Calculated properties

surface reaction CH3CH2I* → CH2CH2I* + H* on the (0001) face of ruthenium at an initial methylcyclopentadienyl (MeCp) coverage of 1.9 nm⁻², in-plane cell area 1.59 nm² by rev-vdW-DF2 (remark: this method missed its lab check on clean surfaces' barriers; the saddle is mainly another motion than the bond's breaking; further bonds break past the saddle; the top lies below the separated reactants or products) => forward barrier E_a,fwd, referenced to the adsorbed reactant 0.06 eV